First-principles data

According to r2SCAN, the (011) surface plane of Y6Ir5 in Immm has a work function φ of 2.75 eV.
According to PBEsol, the (211) surface plane of B2 TbZn has a work function φ of 3.31 eV.
At the r2SCAN level, the (111) surface plane of LaCu2GaGe in P4/nmm shows a work function φ of 3.67 eV.
At the r2SCAN+rVV10 level, the (011) surface plane of Tb3Cu4Sn4 in Immm shows a work function φ of 4.00 eV.
At the r2SCAN level, the (111) surface plane of CrFe3 in Pm-3m shows a work function φ of 4.97 eV.
At the r2SCAN level, the (331) surface of Au in Fm-3m shows a work function φ of 4.98 eV. Measurements on Au (Fm-3m) find a work function of 5.31 eV (photoelectric).
At the r2SCAN level, the (110) surface plane of TiWN2 in P4/mmm shows a work function φ of 3.27 eV.
At the r2SCAN level, the (103) surface plane of MoSi2-type Ti2Zn shows a work function φ of 4.41 eV.
At the r2SCAN level, the (101) surface plane of Sc6Ni2Rh in Immm (spin-unpolarized) shows a work function φ of 3.57 eV.
According to r2SCAN, the (111) surface plane of antiperovskite Co3InN has a work function φ of 4.74 eV.
At the PBEsol level, the (110) surface plane of Ti3Zn2N in P4132 shows a work function φ of 3.90 eV.
According to r2SCAN, the (210) surface plane of ScNi4As2 in P42/mnm (spin-unpolarized) has a work function φ of 3.99 eV.
According to r2SCAN, the (001) surface plane of Cu3Ag in P4/nmm has a work function φ of 4.34 eV.
At the r2SCAN level, the (111) surface of La2Co2Rh3B4 in Fmmm shows a work function φ of 3.02 eV.
At the r2SCAN level, the (5-4-13) surface plane of V8Co in R-3 shows a work function φ of 4.00 eV.
At the r2SCAN level, the (010) surface of Pr2Ni3Ge5 in Ibam (no spin) shows a work function φ of 4.10 eV.
At the r2SCAN level, the (01-12) surface plane of Ga2Hf5N3 in R-3m shows a work function φ of 3.43 eV.
At the r2SCAN level, the (21-30) surface plane of FeCo3Ni3 in P63/m shows a work function φ of 4.71 eV.
At the r2SCAN level, the (10-1) surface plane of Dy4Mg3Co2 in P2/m shows a work function φ of 3.37 eV.
According to r2SCAN+rVV10, the (110) surface of GdCrB4 in Pbam has a work function φ of 3.53 eV.
According to r2SCAN, the (001) surface of TbTiGe in I4/mmm has a work function φ of 2.38 eV.
According to r2SCAN, the (112) surface of ScNi2Si2 in I4/mmm (no spin) has a work function φ of 4.61 eV.
At the r2SCAN+rVV10 level, the (331) surface of CaGdHg2 in Fm-3m shows a work function φ of 3.25 eV.
According to r2SCAN, the (100) surface plane of NiPt4 in I4/m has a work function φ of 5.17 eV.
According to r2SCAN, the (151) surface plane of V5Co in Cmmm has a work function φ of 4.26 eV.
According to r2SCAN, the (112) surface of Gd2Ni2Al in Immm has a work function φ of 3.41 eV.
According to r2SCAN, the (110) surface of ReCo2 in Fd-3m has a work function φ of 4.55 eV.
According to r2SCAN, the (100) surface plane of SrCo4B4 in P42/n has a work function φ of 2.54 eV.
At the r2SCAN level, the (100) surface plane of Ba3PdIn2 in Pnma shows a work function φ of 2.43 eV.
At the r2SCAN level, the (011) surface of Ni2GaAs in P21/c (no spin) shows a work function φ of 4.72 eV.
According to r2SCAN, the (112) surface plane of Fe8Co2Ga in C2/m has a work function φ of 4.81 eV.
At the PBEsol level, the (21-30) surface plane of HfZr5N6 in P63/mcm shows a work function φ of 3.06 eV.